Computed values

Compound & Symmetry & System & Method & Remark & Result \\
\hline
Cu$_{2}$Al$_{2}$Te$_{3}$Se & C2, #5 & - & r2SCAN & - & incompressibility 59 GPa \\
K4Na4W7MoO24 & P4mm & - & HSE06 & - & theoretical VBM–CBM gap 0.0 eV \\
Cu$_{2}$CdSiTe$_{3}$Se & Cm, #8 & (001) face & r2SCAN+rVV10 & may be polar & γ$_{surf}$ 0.8 J/m^2 \\
GdHBrF & R-3m, #166 & - & r2SCAN+rVV10 & - & ρ 6.32 g/cm^3; energy above the lowest-energy combination of other phases 38 meV atom⁻¹; cohesive energy E$_{c}$ 4.69 eV/atom \\
TlFe(BO$_{3}$)$_{2}$ & R-3, #148 & (10-14) face & the study of adsorption in HSE06 (starting from r2SCAN's structures) & - & adsorption energy E$_{ads}$ of H$_{2}$O calculated with the HSE06 hybrid functional -0.87 eV; adsorption energy E$_{ads}$ of NH$_{3}$ calculated with the HSE06 hybrid functional -1.11 eV; HSE06 adsorption energy difference (H$_{2}$O minus NH$_{3}$) 0.24 eV \\
CeRu2B2 & Fddd & (111) face & r2SCAN & - & γ$_{surf}$ 1.8 J/m^2 \\
LiCaP (lithium calcium phosphide) & Pnma, #62 & - & HSE06 & - & theoretical min. direct gap 2.00 eV \\
V$_{3}$C (vanadium carbide) & P6$_{3}$22, #182 & (21-31) face & r2SCAN & - & γ$_{surf}$ 3.0 J/m^2 \\
4H-SnS$_{2}$ & - & substitutional Fe impurity at the Sn site & r2SCAN+rVV10, against HSE06's band edges & - & donor ionization energy ΔE$_{D}$ from the conduction band edge 1.59 eV; acceptor level above the VBM 1.38 eV; deepest defect level measured from the nearest band edge 0.77 eV; defect PL peak position 1.14 eV; classical barrier for nonradiative carrier capture 1.31 eV \\
GdY$_{3}$Fe$_{4}$O$_{12}$ (gadolinium yttrium iron oxide) & Pm, #6 & - & HSE06 (on a learned potential's structures, which DFT didn't relax again where its forces were small, with any size correction from that potential's own relaxations, and in HSE06's lattice) & - & 3D migration barrier of interstitial H (HSE06) 0.617 eV \\
SrCu2Si2 & I4/mmm & (102) surface & r2SCAN & - & γ$_{surf}$ 1.1 J/m^2 \\
Ca$_{3}$Ga$_{4}$O$_{9}$ (calcium gallium oxide) & P-1, #2 & - & HSE06 & - & net magnetic moment μ 0.0 μB/atom \\
ordered MgTe$_{0.25}$Se$_{0.75}$ & R-3m, #166 & elements: metals & r2SCAN+rVV10 & another defect is cheaper & lowest energy change on exchanging the positions of two dissimilar atoms 7.27 eV \\
BeTe (beryllium telluride) & F-43m, #216 & - & HSE06 & - & net magnetic moment μ 0.0 μB/atom \\
Zn$_{3}$InGaO$_{6}$ (zinc indium gallium oxide) & R3m, #160 & - & r2SCAN & - & optical dielectric constant calculated with r2SCAN 4.12 \\
Nb$_{7}$SbSi$_{8}$O$_{32}$ & I-42m, #121 & - & r2SCAN & - & enthalpy of formation -2.7 eV/atom \\